| formula | case | theory | remark | result |
|---|---|---|---|---|
| RP Ba4Hf3O10 | (001) growth plane, -2% equibiaxial strain, Cmce, ideal Ruddlesden–Popper axes a ≤ b | PBEsol on r2SCAN+rVV10 geometries | not checked against measurements | average barium Born charge along a 2.69 e; mean Born charge of barium in the b direction 2.69 e; mean barium Born dynamical charge along c 2.86 e; average hafnium Born charge along a 5.90 e; mean Born charge of hafnium in the b direction 5.90 e; mean hafnium Born dynamical charge along c 5.34 e |
| perovskite BaTiO3 with 4 Ca for Ba and 4 Zr for Ti in 8 formula units | one quasi-random cell, stress-free, space group P1, pseudocubic axes a ≤ b ≤ c | PBEsol on r2SCAN+rVV10 geometries | not checked against measurements | average barium Born charge along a 2.69 e; mean Born charge of barium in the b direction 2.71 e; mean barium Born dynamical charge along c 2.84 e; average calcium Born charge along a 2.56 e; mean Born charge of calcium in the b direction 2.58 e; mean calcium Born dynamical charge along c 2.51 e |
| (110) superlattice composed of the perovskites BaTiO3 and BaSnO3 | 3 and 1 cation planes in turn, stress-free, space group Pmm2, pseudocubic axes a ≤ b | PBEsol on r2SCAN+rVV10 geometries | not checked against measurements | average barium Born charge along a 2.76 e; mean Born charge of barium in the b direction 2.76 e; mean barium Born dynamical charge along c 2.85 e; average titanium Born charge along a 6.47 e; mean Born charge of titanium in the b direction 6.47 e; mean titanium Born dynamical charge along c 5.38 e |
| perovskite BaZrO3 with 1 Y for Zr and 1 Nb for Zr in 8 formula units | lowest arrangement found, stress-free, space group P4/m, pseudocubic axes a ≤ b ≤ c | PBEsol on r2SCAN+rVV10 geometries | not checked against measurements | average barium Born charge along a 2.71 e; mean Born charge of barium in the b direction 2.71 e; mean barium Born dynamical charge along c 2.82 e; average zirconium Born charge along a 6.09 e; mean Born charge of zirconium in the b direction 6.09 e; mean zirconium Born dynamical charge along c 6.08 e |
| perovskite BaTiO3 with 1 Ba replaced by La and 1 O by N in a supercell of 8 formula units | most stable configuration found, fully relaxed, monoclinic Cm, pseudocubic a ≤ b ≤ c | PBEsol on r2SCAN+rVV10 geometries | not checked against measurements | average barium Born charge along a 2.80 e; mean Born charge of barium in the b direction 2.80 e; mean barium Born dynamical charge along c 2.83 e; average lanthanum Born charge along a 4.31 e; mean Born charge of lanthanum in the b direction 4.31 e; mean lanthanum Born dynamical charge along c 3.94 e |